Simulation summary

Calculations on a nearest-neighbor As_{Si}–S_{O} pair in low quartz (SiO₂) (in its lowest form at each charge) with HSE06 hybrid DFT (remark: not checked against measurements) yield an ε(0/+) − E_v of 4.19 eV, a rate of change with pressure of E_T − E_V for the (+1/0) level of 120 meV/GPa and a pressure coefficient of E_C − ε(+1/0) of -15 meV/GPa.

With r2SCAN ΔSCF on r2SCAN+rVV10 geometries, we obtain for a surface Hf atom (bonded to 6 O, and to O of the adsorbate; 1.3 Å below the adsorbate-free surface's top heavy atom) beside intact adsorbed AlMe2(OiPr) on clean m-HfO₂(1̄11) (coverage 0.76 per nm²) (remark: its lab check passed, but had no case like this; its calibration, in a metal, may not carry over; less sure for a transition metal in a compound) an E_B(Hf 4f7/2) (adsorbate-free surface E_vac = 0, calibrated to one experimental line) of 21.63 eV.